Compound	Case	Theory	Remark	BE(Zr 3d5/2) relative to E_vac of the surface prior to adsorption (single-line experimental calibration) [eV]
pristine (-111) facet of m-ZrO2	surface Zr atom (bonded to 6 O, and to Cl of the adsorbate; 1.4 Å below the adsorbate-free surface's top heavy atom; one of 4 alike) beside the adsorbed product of the step HfCl3* → HfCl2* + Cl* (earlier: HfCl4 dissociates at its bond to Cl), areal coverage of 0.75 per square nanometer	r²SCAN ΔSCF on r²SCAN+rVV10 geometries	its lab check passed, but had no case like this; its calibration, in a metal, may not carry over; the product may have lower forms; less sure for a transition metal in a compound	186.91
am-SiO2 with a surface OH concentration of 4.1 per nm²	Zr atom (in C7H11NZr; bonded to N and 5 C, and to 2 O of the surface) of the adsorbed product of the step O-H* + O-Zr(C5H5)(NMe2)2* → (O)2Zr(C5H5)(NMe2)* + HNMe2 (earlier: ZrCp(NMe2)3 binds at O-H and loses NMe2 as HNMe2), areal coverage of 0.69 per square nanometer	PBEsol ΔSCF on r²SCAN+rVV10 geometries	its lab check passed, but had no case like this; one small patch, and a learned potential made the glass; the surface is metastable, as it has a lower form; its calibration, in a metal, may not carry over; the product may have lower forms; less sure for a transition metal in a compound	187.23